Simulation summary

| Formula | Symmetry | Theory | Remark | Highest-frequency Γ mode without LO–TO splitting [cm⁻¹] |
|---|---|---|---|---|
| MgCu2S2 | R-3m | r²SCAN | without LO-TO splitting | 343 |
| VNb2 | I4/mmm | rev-vdW-DF2 | without LO-TO splitting | 205 |